Calculated properties

Mo₂WS₄TeSe, 2D sheet; PBEsol; alloy formation energy referenced to the corresponding WMo₂S₄Se₂ and WMo₂S₄Te₂ sheets: 6.948 meV atom⁻¹